DFT-PBEsol gives Lu2Se [P63/mmc] (partner: Mg(0001)) a work of adhesion to Mg(0001) (PBEsol) of 1.57 J m⁻², a PBEsol wetting ratio with Mg(0001) of 1.252 and an interface energy with Mg(0001) (PBEsol) of 0.23 J m⁻².

r²SCAN+rVV10 with HSE06 band edges gives Mo0.75W0.25S2 on In2Se3-tet (remark: this method failed a lab check: barrier for holes) a VBM of In2Se3-tet relative to Mo0.75W0.25S2 of 0.666 eV.